Calculated properties

Calculations on Ni8Sn (I4/mmm) (-1.5% biaxial strain in the (001) plane) with DFT (PBEsol) yield a density of states within about 0.2 eV of the Fermi level of 1.439 states/eV per atom, a spin polarisation near the Fermi level of -50.83 %, a largest spin moment on one atom of 0.353 μB, an energy relative to the unstrained cell of 3.993 meV/atom and a mean in-plane stress, positive in tension of -4.071 GPa. Calculations on tetragonal BaCo2Si2 (I4/mmm, #139) with DFT (PBEsol) yield a density of states within about 0.2 eV of the Fermi level of 0.368 states/eV per atom, a shear modulus (Hill average) of 51.33 GPa, a Young's modulus (Hill average) of 126.2 GPa, an elastic constant C11 of 164.2 GPa, an elastic constant C12 of 60.61 GPa and an elastic constant C13 of 54.27 GPa. Calculations on Ta4Pt3 (P6/mmm) with DFT (r2SCAN) yield a density of states within about 0.2 eV of the Fermi level of 0.540 states/eV per atom. With OFR2, we obtain for rhombohedral BaAg4As2 (R-3m, #166) a density of states within about 0.2 eV of the Fermi level of 0.111 states/eV per atom. With r2SCAN+SOC, we obtain for trigonal CaMn2As2 (P-3m1, #164) (+3% biaxial strain in the (0001) plane, other dimensions held) (remark: not the ground state) a density of states within about 0.2 eV of the Fermi level of 0.209 states/eV per atom, a largest spin moment on one atom of 4.411 μB and a largest orbital moment on one atom, in size of 0.005 μB. Calculations on NbV3CN3 (P3m1) (on the lattice of NbW3CN3) with DFT (PBEsol) (remark: doubtful: the average over energy may be far from the value at the Fermi level itself, and can even change the other way) yield a density of states within about 0.2 eV of the Fermi level of 0.547 states/eV per atom. Calculations on orthorhombic TiTaNb2 (Pmmm, #47) with r2SCAN+SOC yield a density of states within about 0.2 eV of the Fermi level of 1.548 states/eV per atom and a mean Fermi velocity of 3.996 10⁵ m/s. With DFT (LDA), we obtain for GaAl3N3As (Cm) a density of states within about 0.2 eV of the Fermi level of 0.093 states/eV per atom. Calculations on Zr2AgIn (Pmmm) with LAK yield a density of states within about 0.2 eV of the Fermi level of 0.929 states/eV per atom and a mean Fermi velocity of 3.910 10⁵ m/s. With DFT (PBEsol), we obtain for rhombohedral ordered Sn0.4Ge0.2Si0.4 (R-3m, #166) (-0.8% biaxial strain in the (0001) plane) a density of states within about 0.2 eV of the Fermi level of 0.150 states/eV per atom, an energy relative to the unstrained cell of 1.206 meV/atom and a mean in-plane stress, positive in tension of -1.012 GPa. With HISS+SOC, we obtain for Au2SiSb (R3m) a density of states within about 0.2 eV of the Fermi level of 0.387 states/eV per atom and a mean Fermi velocity of 9.677 10⁵ m/s. Calculations on orthorhombic TaSi2 (Cmcm, #63) with r2SCAN+SOC yield a density of states within about 0.2 eV of the Fermi level of 0.365 states/eV per atom. With DFT (PBEsol), we obtain for orthorhombic La3P2Se (Immm, #71) (on the lattice of La3P2S) a density of states within about 0.2 eV of the Fermi level of 0.293 states/eV per atom. Calculations on tetragonal VCuZn6 (P4/mmm, #123) with LDA (VWN) yield a density of states within about 0.2 eV of the Fermi level of 0.452 states/eV per atom. With vdW-DF3-opt2, we obtain for trigonal Hf2ReS3Te3 (P3m1, #156) a density of states within about 0.2 eV of the Fermi level of 0.448 states/eV per atom. With optB88-vdW, we obtain for cubic ZrCu2Ga (Fm-3m, #225) a density of states within about 0.2 eV of the Fermi level of 0.307 states/eV per atom and a mean Fermi velocity of 7.292 10⁵ m/s. With hybrid DFT (HSE06), we obtain for face-centered cubic Pd (+3.6% uniaxial strain along [110]) a density of states within about 0.2 eV of the Fermi level of 1.407 states/eV per atom and a mean Fermi velocity of 4.041 10⁵ m/s. Calculations on tetragonal NbVAu2 (P4/mmm, #123) (-1.5% biaxial strain in the (110) plane) with HSE03 yield a density of states within about 0.2 eV of the Fermi level of 0.680 states/eV per atom, a mean Fermi velocity of 4.113 10⁵ m/s, an energy relative to the unstrained cell of 2.915 meV/atom and a mean in-plane stress, positive in tension of -3.524 GPa. Calculations on Cu6Al2B (Fm-3m) with rev-vdW-DF2 yield a density of states within about 0.2 eV of the Fermi level of 0.317 states/eV per atom. With WC, we obtain for orthorhombic LaZn2GaGe (Imm2, #44) a density of states within about 0.2 eV of the Fermi level of 0.289 states/eV per atom. With hybrid DFT (HSE06), we obtain for orthorhombic ordered Ti0.25Hf0.25Zr0.5 (Cmmm, #65) a density of states within about 0.2 eV of the Fermi level of 1.123 states/eV per atom and a mean Fermi velocity of 4.831 10⁵ m/s. With LDA (VWN), we obtain for cubic Te (Pm-3m, #221) (at 3 GPa) a density of states within about 0.2 eV of the Fermi level of 0.529 states/eV per atom, a mean Fermi velocity of 16.40 10⁵ m/s, a Drude plasma energy (mean over directions) of 11.27 eV and a resistivity times mean free path, ρλ (mean over directions) of 6.367 10⁻¹⁶ Ω m². Calculations on rhombohedral BaSrZnGa (R3m, #160) with PBEsol+SOC yield a density of states within about 0.2 eV of the Fermi level of 1.076 states/eV per atom and a mean Fermi velocity of 2.274 10⁵ m/s. With r2SCAN+D3(BJ), we obtain for HfSeTe (P3m1) (at 1.5 GPa) a density of states within about 0.2 eV of the Fermi level of 0.186 states/eV per atom.